Q: What does r2SCAN+rVV10 give for the reaction O-H* + AlMe2Cl → O-AlMeCl* + CH4 (first ligand exchange) on amorphous Ta2O5 with 4.7 OH per nm² (1.27 nm² cell) (remark: one patch of a glass that a learned potential made)?
A: The length of the new Al-O bond in the product is 1.82 Å.

Q: What does r2SCAN+rVV10 give for the reaction Si-H + HF → Si-F + H2 of one molecule with one Si-H bond in a-SiN:H with 20 at.% H (Si$_{44}$N$_{62}$H$_{26}$ model) (one 1.47 Å bond sampled as typical, leaving H initially bonded to 1 Si, attacked Si lying 1.47 Å from its H neighbour and 1.72, 1.75 and 1.85 Å from its three N neighbours) (remark: barely checked against measurements; the glass is a bond-switching model; probably about 0.2 eV too low, to judge by coupled cluster on molecules)?
A: The transition-state energy (relative to the free gas and the empty glass) is 1.20 eV.

Task: estimate the PBE0-D3(BJ) result for the gas-phase reaction TaCl5 + NH3 → TaCl4(NH2) + HCl (remark: not checked against measurements; the barrier from the reactants' complex may be much higher).
Answer: activation enthalpy at 298 K (one step, from separated reactants) 22.3 kJ/mol and activation entropy at 298 K and 1 bar (one step, from separated reactants) -144 J/(mol K)

Task: estimate the r2SCAN+rVV10 result for one CO2 molecule in H-containing amorphous SiOCN (11 at.% H, simulated as Si$_{40}$O$_{40}$N$_{18}$C$_{10}$H$_{14}$) (at one cell's bottleneck, in a ring of 10 Si, 3 C and 7 O atoms, centred 1.48 Å from the nearest atom of the undisturbed glass, closest contact O to H 2.06 Å, at the transition state) (remark: the glass is a bond-switching model; for the intact gas, which may also react with the glass).
Answer: harmonic wavenumber of the guest with the glass held still (highest mode) 2410 cm-1, harmonic wavenumber of the guest with the glass held still (2nd highest mode) 1350 cm-1, harmonic wavenumber of the guest with the glass held still (3rd highest mode) 640 cm-1, harmonic wavenumber of the guest with the glass held still (4th highest mode) 610 cm-1, harmonic wavenumber of the guest with the glass held still (5th highest mode) 250 cm-1 and harmonic wavenumber of the guest with the glass held still (6th highest mode) 220 cm-1

Q: What does r2SCAN-D4//ωB97X-D3(BJ) give for the gas-phase dipolar dissociation e⁻ + TiF$_4$(OH$_2$) → TiF$_4$⁻ + H$_2$O⁺ + e⁻ (remark: not checked against measurements)?
A: The thermochemical threshold energy at 0 K is 11.70 eV.

Q: What does DFT-LDA give for gallium- and scandium-doped Pca2_1 ZrO$_2$ with the two dopants on 6.25% and 6.25% of the cation sites respectively and 3.12% of the O sites vacant for charge compensation (σ = 0, Zr$_{28}$Ga$_2$Sc$_2$O$_{62}$ SQS (one configuration), monodomain, direction 1 = longest axis, direction 3 = +P defined from the fluorite structure) (remark: not checked against measurements; the polar phase is strongly distorted; uncertain, as one strain is very soft)?
A: The piezoelectric constant d31 is 23.7 pm/V, the piezoelectric constant d32 is -41.5 pm/V, the piezoelectric constant d15 is 0.2 pm/V and the piezoelectric constant d24 is 70.2 pm/V.

Task: estimate the rev-vdW-DF2 result for Si2H6 adsorbed on Si-terminated ZrSi2(021) (axes c < a < b) (remark: this method missed its lab check on binding energies; a pose with a barely broken bond is lower; some starts fell apart, so it may be short-lived).
Answer: harmonic free energy of adsorption at 10 Pa (200 °C) 0.65 eV, harmonic free energy of adsorption at 10 Pa (300 °C) 0.89 eV and harmonic free energy of adsorption at 10 Pa (400 °C) 1.13 eV

Q: What does HSE06 on r2SCAN geometries give for a Ga atom (bonded to 5 O; 3.69 Å from the defect) at interstitial H (charge -1; as a hydroxyl; nearest metals Zn at 2.3 Å, Zn at 2.4 Å, Ga at 3.0 Å, In at 3.0 Å and Zn at 3.0 Å) in a-InGaZnO$_4$ at a low density of 5.53 g/cm³ (remark: such values missed their lab check; a learned potential made the glass; metals trap two of the electrons, and in HSE06 such forms are almost never as stable as charge +1; includes a lasting rearrangement of the glass)?
A: The quadrupole coupling C_Q of ⁷¹Ga is -6.2 MHz.

Q: What does HSE06 on r2SCAN geometries give for an O atom (bonded to 2 In and 2 Ga; 2.57 Å from the defect) at an O vacancy (charge 0; the missing O was bonded to 3 In and 1 Ga; nearest metals In at 1.3 Å, Ga at 2.0 Å, In at 2.4 Å, In at 2.5 Å and Zn at 3.1 Å) in amorphous In-Ga-Zn-O (In:Ga:Zn = 1:2:1) (remark: such values missed their lab check; a learned potential made the glass)?
A: The quadrupole coupling C_Q of ¹⁷O is 2.06 MHz.

Task: estimate the GGA-PBEsol result for Vac$_{\mathrm{Ti}}$ in pentatitanium trisilicide [P6$_3$/mcm] (remark: the same calculation in r2SCAN missed its lab check on diffusion in compounds).
Answer: migration barrier (in the basal plane) 3.04 eV, activation energy of diffusion, formation plus migration (in the basal plane, stoichiometric crystal at 300 °C) 5.90 eV, migration barrier (along c) 1.57 eV and activation energy of diffusion, formation plus migration (along c, stoichiometric crystal at 300 °C) 4.43 eV

Q: What does r²SCAN give for a Zn atom (bonded to 4 O; 3.61 Å from the defect) at an O vacancy holding one H (charge -1; as H on metal; the missing O was bonded to 1 In and 3 Zn; nearest metals Zn at 1.9 Å, Zn at 2.0 Å, Zn at 2.1 Å, In at 2.1 Å and Zn at 3.0 Å) in amorphous InZnO_x (In/Zn = 1/3) (remark: not checked against measurements; a learned potential made the glass; it may ionize in a larger cell; metals trap two of the electrons, and in HSE06 such forms are almost never as stable as charge +1; without the cell's charged background, about 0.2 eV higher per unit of positive charge; with the core hole its sign may differ)?
A: The initial-state Zn 1s binding-energy shift (relative to its element's mean in the defect-free film) is -0.04 eV and the initial-state Zn 1s binding-energy shift (relative to the same atom without the defect) is 0.06 eV.

Task: estimate the r²SCAN result for interstitial Zn in ferroelectric LiNbO3 [R3c] (remark: a lower state may be missing; the guest may have taken a host atom's site).
Answer: unpaired electrons (charge +2) 0.0

Q: What does ωB97M-V//ωB97X-D3(BJ) give for the gas-phase dissociative electron attachment e⁻ + MoHCl → MoH + Cl⁻ (remark: not checked against measurements)?
A: The thermochemical threshold energy at 0 K is 0.37 eV.

Task: estimate the r2SCAN on r2SCAN+rVV10 geometries result for the reaction La-O + NH3 → La-NH2 + H-O of one molecule with one La-O bond in LaAlO$_3$ in non-crystalline form (single 2.28 Å bond picked for low TS energy, attacked La 6-fold coordinated by O, leaving O 3-fold coordinated by La with its other bonds at 103° and 114° to this one) (remark: barely checked against measurements; a learned potential made the glass; other bonds change too; probably about 0.2 eV too low, to judge by coupled cluster on molecules; the search is unsure in glasses with a metal; the attacked bond doesn't fully break).
Answer: transition-state energy (relative to the free gas and the empty glass) -0.06 eV and activation barrier (from the molecule's lowest state beside the bond) 0.54 eV

Task: estimate the r2SCAN molecular dynamics result for one impact of a neutral 6.8 eV Xe atom on pristine Pt(111) (incident axis tilted 30° from the surface normal, two top-layer Pt atoms 1.76 and 1.02 Å off axis, slab T = 0 K, depth from the top host atom (+ below, − above)) (remark: one trajectory, not a mean).
Answer: kinetic energy of the slab (at 1.3 fs) 0.00 eV, kinetic energy of the slab (at 24 fs) 0.00 eV, kinetic energy of the slab (at 44.4 fs) 0.00 eV, kinetic energy of the slab (at 64.9 fs) 0.00 eV, kinetic energy of the slab (at 86.5 fs) 0.09 eV and kinetic energy of the slab (at 96.5 fs) 0.40 eV

Q: What does optB88-vdW//rev-vdW-DF2 give for O$_2$* dissociation to 2 O* on acac/Rh(111) at 1.9 acac/nm² (1.57 nm² cell, acac: acetylacetonate) (remark: the same calculation in rev-vdW-DF2 missed its lab check on clean surfaces' barriers; the clean surface's value is doubtful; the clean surface's cell may differ in width)?
A: The energy of the transition state less that on the clean surface, both relative to the gas is -0.15 eV.